Calculated properties

compound  system  functional  shortest C–Ru bond length between adsorbate and surface [Å]  shortest H–Ru bond length between adsorbate and surface [Å]  longest C-C bond length in the adsorbate [Å]  intramolecular C–H bond length of the adsorbed species [Å]
CHCHCHC(CH)CHC adsorbed on the Ru(0001) surface precovered with 2.0 × 10^14 CN/cm²  cell cross-section 1.02 nm^2  rev-vdW-DF2  1.96  1.99  1.48  1.16